DFT results

[r²SCAN+U] Ba2CoO6Re (Fm-3m): K/μ = 2.23, v_l = 5.41 km s⁻¹, transverse elastic wave velocity v_t = 2.87 km s⁻¹, average sound velocity = 3.20 km s⁻¹, Debye temperature θ_D = 403 K, minimum lattice thermal conductivity κ_min = 1.1 W/m·K
[r²SCAN+rVV10] Br4HgKRb (P21/m): shortest Hg–Br distance = 2.61 Å, shortest K–Br distance = 3.29 Å, shortest Rb–Br distance = 3.36 Å
[DFT (r2SCAN)] Ce2NOSe (P3m1): 450 nm reflectance = 31 %, 550 nm reflectance = 33 %, 633 nm reflectance = 30 %, 650 nm reflectance = 29 %
[DFT (r2SCAN)] Au3Cu (I4/mmm): ρλ figure of merit along the worst transport axis = 10.8 ×10⁻¹⁶ Ω m²
[r²SCAN+rVV10] Ba3Br2O2 (C2/m): per-atom electron population of the occupied Ba(5p) states = 6.0, barycentre of the filled part of the Ba 5p band referenced to the valence band edge E_v = -11.25 eV, per-atom electron population of the occupied O(2p) states = 5.5, barycentre of the filled part of the O 2p band referenced to the valence band edge E_v = -0.86 eV, per-atom electron population of the occupied Br(4p) states = 5.8, barycentre of the filled part of the Br 4p band referenced to the valence band edge E_v = -2.85 eV
[DFT (r2SCAN)] HIrLaSi (P4/nmm): average Bader charge of La = 1.67 e, average Bader charge of Ir = -1.53 e, average Bader charge of Si = 0.56 e, average Bader charge of H = -0.70 e
[r²SCAN+rVV10] Cs2PaSe4Y (P2/m): average Bader charge of Cs = 0.75 e, average Bader charge of Y = 1.94 e, average Bader charge of Pa = 1.94 e, average Bader charge of Se = -1.34 e
[DFT (r2SCAN)] Y5Ga2Sb (I4/mcm): absorptive part of the interband relative permittivity at 0.5 eV = 41, absorptive part of the interband relative permittivity at 0.75 eV = 23, absorptive part of the interband relative permittivity at 1 eV = 23, absorptive part of the interband relative permittivity at 1.25 eV = 25, absorptive part of the interband relative permittivity at 1.5 eV = 25, absorptive part of the interband relative permittivity at 2 eV = 14
[r²SCAN+SOC] AgLuO2 (P63/mmc): SOC-induced valence-band spin splitting = 0.00 meV, linear spin-splitting coefficient for holes = 0.00 eV Å, spin splitting Δ_CB = 0.00 meV, spin-splitting coefficient α_CB = 0.00 eV Å
[r²SCAN+rVV10] Pt5RhSe12 (C2/m): average QTAIM atomic volume of Pt = 17.8 Å^3, average QTAIM atomic volume of Rh = 15.4 Å^3, average QTAIM atomic volume of Se = 23.1 Å^3
[DFT (r2SCAN)] Ca6ZrO8 (Fm-3m): modulus of rigidity (G) = 73.3 GPa, Young's modulus E = 179 GPa, transverse contraction ratio = 0.22, mass per unit volume = 3.51 g/cc, bulk modulus = 108 GPa, universal anisotropy factor A_U = 0.00
[DFT (r2SCAN)] AuGe2LaRh (P4/nmm): real dielectric function ε_1(633 nm) = -2.1, imaginary part of the dielectric function at 633 nm = 13
[r²SCAN+rVV10 shifted to the HSE06 gap] C4H12AgNSe5 (Cc): computed absorption threshold measured from the band-gap energy = 0.06 eV, direct absorption onset at α = 10 μm⁻¹ = 2.40 eV, 589 nm absorption coefficient due to k-conserving transitions = 0.84 per μm, limiting efficiency of a 0.5-micrometre-thick solar cell based on the direct absorption spectrum = 20.9 %
[DFT (r2SCAN)] AgAlGa14 (P4/mmm): 450 nm reflectance = 92 %, 550 nm reflectance = 92 %, 633 nm reflectance = 92 %, 650 nm reflectance = 92 %
[r²SCAN+SOC] BaCu2F8 (C2): SOC-induced valence-band spin splitting = 8 meV, spin splitting Δ_CB = 2 meV
[DFT (r2SCAN)] PtS2Y4 (Cmcm): average QTAIM atomic volume of Y = 17.8 Å^3, average QTAIM atomic volume of Pt = 41.0 Å^3, average QTAIM atomic volume of S = 27.3 Å^3